[r²SCAN] amorphous oxide of In and Ga in the atomic ratio 3:1, O atom (bonded to 2 In and 2 Ga; 2.99 Å from the defect) at an O vacancy holding two H (charge 0; as two H on metals; the missing O was bonded to 2 In and 2 Ga; nearest metals Ga at 1.8 Å, In at 2.3 Å, Ga at 2.5 Å, In at 2.6 Å and Ga at 3.5 Å) (remark: such values missed their lab check; a learned potential made the glass): C_Q (e²qQ/h) of ¹⁷O = 3.16 MHz, electric-field-gradient (EFG) asymmetry η = 0.67
[HSE] substitutional H on an O site in amorphous indium tungsten oxide (In/W = 5/1), site with 2 In neighbours, averaged over 3 sites (remark: a learned potential made the glass; not checked against measurements; leaves out levels buried in the valence band; some of its traps are shallow in r2SCAN, and may ionise in a larger cell): occupied Kohn–Sham defect level relative to the CBM, q = -1 = -1.18 eV
[DD-r2SCAN] m-HfO2, Si_Hf-Nb_Hf, M_tot = 2 μ_B at q = -1, M_tot = 1 μ_B at q = -2, metastable state at q = -1 (remark: may be a broken-symmetry spin state): double acceptor level (-/2-) above Ev = 4.80 eV, double acceptor level (-/2-) below Ec = 1.78 eV
[PW6B95-D3(BJ)//ωB97X-D3(BJ)] post-reaction complex in the gas-phase reaction of Si(OCH3)3(CH2CH2CH3) with SiCl(OSiH3)3 to give SiCl(OCH3)2(CH2CH2CH3) and Si(OCH3)(OSiH3)3, singlet; second reactant: a molecular model of a chloride; surface modeled: silica (remark: not checked against measurements): H_rel (298 K, separated reactants as zero) = -53.0 kJ/mol
[HSE06 on r2SCAN geometries] initially adsorbate-free GaAs(110) slab with Cl added at an areal density of 1.5 nm⁻², recoil ejection of Cl from the surface, PKA: outermost Cl with 1 Cl–Ga bond to the surface, direction: outward normal, cell: 1.35 nm², temperature: 0 K (remark: not checked against measurements): unrelaxed removal energy of neutral Cl (all atoms fixed) = 4.07 eV
[HSE] 4H-CSi, O_C-N_C, C h site and C k site, spin polarization 1 μB at q=0, 0 μB at q=-1, metastable atomic arrangement at q=0 (remark: one charge is never the lowest (negative U); it has rearranged away from the named sites; one vibration describes it poorly; such barriers missed their lab check, and real ones can be far lower): classical barrier to electron trapping by the defect in charge state 0, from configuration-coordinate curves = 0.20 eV
[HSE06 ΔSCF on r2SCAN+rVV10 geometries] adsorbate-free Ge(100) with buckled Ge-Ge dimers in a p(2×2) arrangement, C atom (bonded to 3 H and Pt; one of 3 alike) of intact adsorbed Pt(MeCp)Me3, θ = 0.78 nm⁻² (remark: its lab check passed, but had no case like this; partly dissociated, with a bond stretched by over 18%; at best metastable, as a reacted form is lower): EB(C 1s) (adsorbate-free surface E_vac = 0, calibrated to one experimental line) = 288.08 eV
[LAK ΔSCF on r2SCAN geometries] amorphous oxide of In and Ga in the atomic ratio 1:1, In atom (with a share of the trapped electrons; neighbours O at 2.14, 2.23 and 2.24 Å; nearest metal In at 2.93 Å; 2.0 Å from the defect) at an O vacancy with one H 3.7 Å away (charge -1; as H on metal; the missing O was bonded to 1 In and 2 Ga; the metals nearest to the vacant site are In at 1.5 Å, In at 2.0 Å, In at 2.4 Å, In at 3.3 Å and Ga at 3.3 Å) (remark: not checked against measurements; a learned potential made the glass; it may ionize in a larger cell; metals trap two of the electrons, and in HSE06 such forms are almost never as stable as charge +1; without the cell's charged background, about 0.2 eV higher per unit of positive charge): XPS chemical shift ΔEb of the In 3d level relative to its mean in the defect-free film = -0.65 eV
[B3LYP-D4/C-PCM with 12 explicit outer waters] aqueous [Zr(C6H12NO3)(OH)(H2O)], octahedral, singlet, ligand bound by 3 alcohol O and 1 amine N; ligand, in any protonation state: triethanolamine: mean d(Zr–O_alcohol) = 2.060 Å, average bond distance between Zr and the amine N of the ligand = 2.568 Å, average Zr–OH bond length = 2.033 Å, mean Zr–O(water) bond distance = 2.275 Å, number of hydrogen bonds donated to outer-sphere water molecules = 3, number of hydrogen bonds accepted from outer-sphere water molecules = 7
[r2SCAN+rVV10] Na+Sc co-substituted rocksalt ZnO (cation-site fractions: 8.33% Na, 8.33% Sc), unstressed, disorder represented by a single Zn40Na4Sc4O48 quasirandom cell: V per cation = 19.75 Å3
[GGA-PBEsol] AlN:Ca (layered hexagonal, planarity enforced, Ca = 12.5% of cations, compensating V_N = 4.17% of N sites), unstressed, disorder represented by a single Al42Ca6N46 quasirandom cell (remark: not checked against measurements): lattice constant a = 3.366 Å, c-axis lattice constant = 4.270 Å
[DLPNO-CCSD(T)/CBS//B3LYP-D4 plus ωB97M-V/SMD solvation] neutral Si–N hydrolysis of Si(NH2)2(OH)-NHSiH3 (Si3N4 cluster model) in water, microsolvated with 1 extra H2O, in neat H2O, associative (via adduct) (remark: this method missed its lab check; ωB97M-V's Si-N barriers are far below those from measured etch rates): free energy of activation ΔG_act (25 °C, max. rise from reactants or any prior minimum) = 82.9 kJ/mol, log10 of the pseudo-first-order Eyring rate constant per bond in s⁻¹ at 25 °C in pure water = -1.7
[r2SCAN+rVV10] bare InAs(110) surface, reaction Zn (adatom) + In (top layer) → Zn (top layer) + In (adatom) (incorporation of an adatom), 1.57 nm² slab cell (remark: not checked against measurements): incorporation energy E_inc, negative for favourable incorporation = -0.57 eV
[ωB97M-V/SMD//B3LYP-D4] third transition state in the aqueous oxidation of the Ge-Si bond of GeH(SiH3)(OH)-SiH3 (a cluster model of SiGe) by H2O2 with HCl, 3 further explicit waters, etchant at 1 mol/L, its parts already together, multistep oxidation; at this point: Ge-O forms, O-O breaks and H transfer: WBI(Ge–Si_leaving) = 0.23, IAO net charge q(Ge) of the central atom = 0.15 e, IAO atomic charge on the departing Si atom = 0.91 e, Wiberg index of the developing Ge···O bond = 0.09
[r²SCAN] monoclinic O2Zr (space group P21/c, monoclinic), O_i-Hf_Zr, q = +2: Bader charge on a single O atom at 1.2 Å from the defect centre = -0.72 e, Bader charge on a single O atom at 1.5 Å from the defect centre = -0.16 e, Bader charge on a single O atom at 1.7 Å from the defect centre = -1.27 e, Bader charge on a single O atom at 2.2 Å from the defect centre = -1.35 e, 2-atom average of the O net atomic charge (Bader) at 2.5 Å from the defect center = -1.33 e, Bader charge on a single Zr atom at 2.6 Å from the defect centre = 2.68 e
[r2SCAN ΔSCF] amorphous indium gallium zinc oxide with an atomic ratio of In:Ga:Zn = 2:1:3, metal with a share of the trapped electrons at an O vacancy holding one H (charge -1; with two electrons trapped on metals) (remark: not checked against measurements; a learned potential made the glass; without the cell's charged background, about 0.2 eV higher per unit of positive charge; most sites may ionize in a larger cell; some sites include a lasting rearrangement of the glass; most sites are probably less stable than at charge +1): Ga 2p ⟨ΔEb⟩ over 6 Ga sites (zero at the mean Ga binding energy of the film without defects) = -0.60 eV, Ga 2p BE shift vs. the defect-free film's Ga mean (lowest of 6 Ga sites) = -0.89 eV, Eb(Ga 2p, highest of 6 Ga sites) − Eb(Ga 2p, defect-free film mean) = -0.23 eV